O vacancy with added NH near the interface of amorphous Al2O3 on bixbyite In2O3(001), 0.1 Å into the amorphous Al2O3 from interface 1 | HSE06 (remark: one site in one model; a nearby site is lower; a lower state of another sort isn't counted; a lower structure may be missing; not checked against measurements) | passivation reaction energy (negative if exothermic) exchanging atoms with N2 molecules and H2 molecules (Fermi level at mid-gap of bixbyite In2O3): 2.11 eV | passivation reaction energy (negative if exothermic) from NH3, releasing H2 (Fermi level at mid-gap of bixbyite In2O3): 3.22 eV
H_i in an m-ZrO2(010) stack between TiN(001) electrodes with 5.5 O/nm² in excess, 4.5 Å from the electrode's outer plane at interface 1, in the monoclinic ZrO2, 9.2×10¹³ per cm² | LAK (remark: one site in one model) | electrons donated by the defect to the electrode (Bader): 0.38 | atoms-in-molecules (AIM) net charge on the hydrogen atom: 0.62 e
the gas-phase dissociative electron attachment e⁻ + SiMe2(OMe)2 → SiMe2(OMe)⁻ + OCH3 | B2GP-PLYP-D3(BJ)//ωB97X-D3(BJ) (remark: not checked against measurements) | thermochemical reaction threshold ΔE(0 K): 4.32 eV
pair of neutral Mg and Fe atoms in vacuum, lowest electronic state found, head-on collision, by centre-of-mass energy | scalar-relativistic CCSD(T) (remark: not checked against measurements; less sure, as one determinant describes the pair poorly) | closest-approach distance at 30 eV: 1.147 Å
bare amorphous InGaZnO4, C atom (bonded to 3 H and N; one of 2 alike) of intact adsorbed SiMe3(NMe2), coverage 0.86 per nm² | r2SCAN+rVV10 (remark: one small patch, and a learned potential made the glass) | smallest bonded C–H distance: 1.09 Å | largest bond length d(C–H): 1.10 Å | d_C-N: 1.49 Å | height above the topmost non-hydrogen atom of the adsorbate-free surface: 0.8 Å
H_O in a-InZnO (In:Zn = 2:1), charge +1, with H bonded to Zn at 1.74 Å, In at 1.89 Å, and 2.73 Å from the nearest O | r²SCAN (remark: a learned potential made the glass; this method's wavenumbers just missed their lab check) | highest H vibrational frequency in the harmonic approximation: 1538 1/cm | net Bader charge of H: -0.47 e
a-In-Ga-O (cation ratio In:Ga = 1:2), Ga atom (with a share of the trapped electrons; neighbours O at 1.89, 1.90 and 1.95 Å; nearest metal In at 2.62 Å; 3.42 Å from the defect) at interstitial H (charge -1; as a hydroxyl; nearest metals Ga at 2.3 Å, Ga at 2.6 Å, Ga at 2.7 Å, In at 2.8 Å and Ga at 3.1 Å) | LAK on r2SCAN geometries (remark: such values missed their lab check; a learned potential made the glass; metals trap two of the electrons, and in HSE06 such forms are almost never as stable as charge +1; includes a lasting rearrangement of the glass) | ⁷¹Ga quadrupole coupling C_Q (eQV_zz/h): -29.5 MHz | EFG asymmetry parameter η: 0.38
the gas-phase ligand exchange WOF4 + Si2H6 → WH(O)F3 + SiH3SiH2F | PW6B95-D3(BJ)//ωB97X-D3(BJ) (remark: not checked against measurements) | H(products) − H(reactants) at 298 K: 16.8 kJ mol⁻¹
amorphous In-Ga-Zn oxide (In:Ga:Zn = 2:1:1), Ga atom (bonded to 4 O; 2.73 Å from the defect) at an O vacancy (charge +2; the missing O was bonded to 2 In and 1 Zn; nearest metals In at 2.5 Å, In at 2.5 Å, Zn at 2.6 Å, Ga at 2.7 Å and Ga at 3.4 Å) | r²SCAN (remark: such values missed their lab check; a learned potential made the glass) | ⁷¹Ga quadrupole coupling C_Q (eQV_zz/h): 21.6 MHz | EFG asymmetry parameter η: 0.45
bare W(110), (cyclopentadienyl)tris(dimethylamido)hafnium adsorbed on a full inhibitor layer of ethanol (bound by EtOH → C2H5O* + ½ H2; 6.7 per nm²), 1.48 nm² cell, gas at 10 Pa | transition-state theory on rev-vdW-DF2//r2SCAN+rVV10 (remark: not checked against measurements; with estimated vibrations) | log10 of the fractional coverage of physisorbed or chemisorbed intact molecules in equilibrium with the gas at 250 °C, not counting reactions: -9.7
amorphous SiO2 with 4.1 OH per nm², reaction O-H* + Hf(MeCp)2Me2 → O-Hf(MeCp)2Me* + CH4 (Hf(MeCp)2Me2 = dimethylbis(methylcyclopentadienyl)hafnium) at a full inhibitor layer of acetic acid (bound by AcOH + OH* → C2H3O2* + H2O; 3.4 per nm²), less one molecule per cell,, 1.45 nm² cell, gas at 10 Pa | transition-state theory on ωB97M-V//r2SCAN+rVV10 (remark: not checked against measurements; one patch of a glass that a learned potential made; the separated products may be too high; the slab has a lower form; with estimated vibrations) | Ea for desorption of the gaseous product (Arrhenius, 250 °C): 0.12 eV | common logarithm of k_des in s⁻¹ for the volatile product at 250 °C: 11.8
3C-CSi, Zr on the Si site, neutral, 1e20 defects/cm³, 300 K, relaxation-time approximation | HSE06 (partly with r2SCAN force constants) + T-matrix and Boltzmann transport (remark: the same calculation in r2SCAN missed its lab check; may not be converged in the phonon mesh; from a small supercell, whose images affect the defect strongly) | frequency at which the cumulative κL reaches 50% of its total: 2.3 THz | phonon mean free path (MFP) at which cumulative κ reaches 50% of the total: 1300 nm
diffusion of the Co vacancy along the coincidence interface of Si-terminated CoSi2(111) with Ta-terminated WC-type TaN(0001), matched at 7:12 surface cells, rotated by 10.9°, TaN strained by -2.2% and -2.2% | PBEsol (remark: the same calculation in r2SCAN missed its lab check; an idealized interface) | migration energy along [-101]: 2.98 eV | migration energy along [1-21]: 2.98 eV | lowest-direction migration energy relative to bulk: 0.43 eV | migration barrier in the easiest direction minus the bulk's, plus the segregation energy: -0.25 eV
OH⁺ + InO + 2e⁻ fragmentation channel of gas-phase InO(OH) under electron impact | PBE0-D3(BJ)//ωB97X-D3(BJ) (remark: not checked against measurements) | thermochemical reaction threshold ΔE(0 K): 15.79 eV
In-Ga-Zn oxide (amorphous, 2:1:2 metal atomic ratio), Ga atom (with a share of the trapped electrons; neighbours O at 1.91, 1.96 and 1.99 Å; nearest metal Ga at 2.54 Å; 1.62 Å from the defect) at an O vacancy (charge 0; the missing O was bonded to 1 In and 2 Ga; nearest metals Ga at 1.6 Å, Ga at 1.6 Å, In at 2.7 Å, Ga at 3.2 Å and Zn at 3.3 Å) | HSE06 ΔSCF on r2SCAN geometries (remark: not checked against measurements; a learned potential made the glass) | Ga 2p XPS binding energy shift vs. the mean over Ga atoms in the defect-free film: 0.14 eV
In-Ga-Zn oxide (amorphous, 5:1:6 metal atomic ratio), In atom (with a share of the trapped electrons; neighbours O at 2.10, 2.12 and 2.15 Å; nearest metal Zn at 2.91 Å; 3.0 Å from the defect) at interstitial H (charge -1; as a hydroxyl; nearest metals In at 2.5 Å, In at 2.6 Å, Zn at 2.6 Å, Zn at 2.7 Å and In at 2.9 Å) | LAK on r2SCAN geometries (remark: such values missed their lab check, which had only other elements; a learned potential made the glass; it may ionize in a larger cell; metals trap two of the electrons, and in HSE06 such forms are almost never as stable as charge +1; includes a lasting rearrangement of the glass) | indium-115 quadrupolar coupling C_Q: 311 MHz | EFG asymmetry parameter η: 0.38